Simulation summary

Within Boltzmann equation in PET-OMat, on a structure that the potential relaxed and DFT didn't, HfO<sub>4</sub>V (Pca2<sub>1</sub>) (temperature: 300) is found to have an off-diagonal share of the lattice thermal conductivity at 300 K in an MLIP-based BTE calculation of 16.00 %, a 4ph share of the total scattering rate of heat-carrying phonons at 300 K (phonon BTE with an ML potential) of 3.0 %, a phonon mean free path at 50% cumulative lattice thermal conductivity at 300 K (BTE, machine-learning potential) of 11.6 nm, an aa component of the lattice thermal conductivity tensor at 300 K (phonon Boltzmann equation, ML interatomic potential) of 2.82 W/m·K, a bb component of the lattice thermal conductivity tensor at 300 K (BTE with MLIP force constants) of 2.79 W/m·K and a lattice thermal conductivity along [001] at 300 K obtained by solving the BTE with MLIP force constants of 3.98 W/m·K.

MgNiO<sub>2</sub> (P4/mmm) (temperature: 300, grain: 20) was studied in Boltzmann equation in PET-OMat, on a structure that the potential relaxed and DFT didn't, where its off-diagonal share of the lattice thermal conductivity at 300 K in an MLIP-based BTE calculation equals 1.08 %, its 4ph share of the total scattering rate of heat-carrying phonons at 300 K (phonon BTE with an ML potential) equals 8.2 %, its phonon mean free path at 50% cumulative lattice thermal conductivity at 300 K (BTE, machine-learning potential) equals 194.2 nm, its aa component of the lattice thermal conductivity tensor at 300 K (phonon Boltzmann equation, ML interatomic potential) equals 32.85 W/m·K, its bb component of the lattice thermal conductivity tensor at 300 K (BTE with MLIP force constants) equals 32.85 W/m·K and its lattice thermal conductivity along [001] at 300 K obtained by solving the BTE with MLIP force constants equals 30.16 W/m·K.